{"formula": "WTe₂", "case": "two-dimensional crystal", "xc": "DFT-PBE", "work function φ [eV]": 3.97}
{"formula": "Sn2TeSSe2", "case": "sheet", "xc": "HSEsol", "remark": "doubtful", "work function φ [eV]": 5.47}
{"formula": "Zr₂Ti₂Te₃Se₅", "case": "two-dimensional crystal", "xc": "PW91", "work function φ [eV]": 5.15}
{"formula": "WReS₄", "case": "two-dimensional crystal", "xc": "DFT-PBE", "work function φ [eV]": 4.34}
{"formula": "HfSnSe₂Te₂", "case": "two-dimensional crystal, +4.8% biaxial strain in its plane", "xc": "DFT-PBEsol", "work function φ [eV]": 5.89}
{"formula": "CdCu3O4", "case": "sheet", "xc": "DFT-PBEsol", "remark": "doubtful", "work function φ [eV]": 5.10}
{"formula": "Ga2SeTe2", "case": "sheet", "xc": "DFT-PBE", "work function φ [eV]": 5.10}
{"formula": "TaSnS₄", "case": "two-dimensional crystal, +1.2% biaxial strain in its plane", "xc": "DFT-PBE", "work function φ [eV]": 5.62}
{"formula": "Nb2SSe3", "case": "sheet", "xc": "DFT (r2SCAN)", "remark": "doubtful", "work function φ [eV]": 5.72}
{"formula": "SrSbSe₂Br", "case": "two-dimensional crystal", "xc": "DFT-PBE", "work function φ [eV]": 4.61}
{"formula": "SnSSe", "case": "two-dimensional crystal, on the lattice of WSSe", "xc": "DFT-PBE", "remark": "doubtful", "work function φ [eV]": 5.43}
{"formula": "TiSnS₂Se₂", "case": "two-dimensional crystal, on the lattice of HfSnS2Se2", "xc": "DFT-PBEsol", "remark": "doubtful", "work function φ [eV]": 6.13}
{"formula": "ReMoS₄", "case": "two-dimensional crystal", "xc": "rSCAN", "work function φ [eV]": 4.60}
{"formula": "NbSe₂", "case": "two-dimensional crystal, +2.4% biaxial strain in its plane", "xc": "SCAN", "work function φ [eV]": 5.72}
{"formula": "HfTiS₂Se₂", "case": "two-dimensional crystal", "xc": "AM05", "remark": "doubtful", "work function φ [eV]": 5.44}
{"formula": "HfZrSe₁₀", "case": "two-dimensional crystal, +0.5% biaxial strain in its plane", "xc": "DFT-PBEsol", "remark": "doubtful", "work function φ [eV]": 5.06}
{"formula": "VOCl", "case": "two-dimensional crystal, +2% biaxial strain in its plane", "xc": "DFT-PBEsol", "work function φ [eV]": 5.35}
{"formula": "Ge₄SSe₇", "case": "two-dimensional crystal", "xc": "DFT-PBE", "remark": "doubtful", "work function φ [eV]": 5.70}
{"formula": "WVS₂Te₂", "case": "two-dimensional crystal, +3% biaxial strain in its plane", "xc": "DFT-PBE", "remark": "doubtful", "work function φ [eV]": 4.78}
{"formula": "MoReS2Se2", "case": "sheet, +1.5% uniaxial strain in its plane, at right angles to a shortest lattice vector", "xc": "DFT-PBEsol", "remark": "doubtful", "work function φ [eV]": 4.73}
{"formula": "WMoS₄", "case": "two-dimensional crystal, +1.5% uniaxial strain in its plane, at right angles to a shortest lattice vector", "xc": "DFT-PBE", "work function φ [eV]": 5.79}
{"formula": "CuTe", "case": "two-dimensional crystal", "xc": "DFT-PBEsol", "work function φ [eV]": 4.47}
{"formula": "TiSnSe₄", "case": "two-dimensional crystal", "xc": "DFT-PBEsol", "work function φ [eV]": 5.81}
{"formula": "NbO₂", "case": "two-dimensional crystal", "xc": "DFT-PBE", "work function φ [eV]": 7.04}